formula & system & theory & remark & shortest edge of the pseudocubic cell [Å] & middle edge of the pseudocubic cell [Å] & longest edge of the pseudocubic cell [Å] \\
\hline
Lu-doped tetragonal (P42/nmc) HfO2 with Lu on 6.25% of cation sites and compensating vacancies on 1.56% of O sites & epitaxially strained to the (001) plane of the polar phase at -2% biaxial strain, in its own lowest-energy orientation, single Hf30Lu2O63 SQS & DFT (LDA) & not checked against measurements & 4.888 & 5.056 & 5.085 \\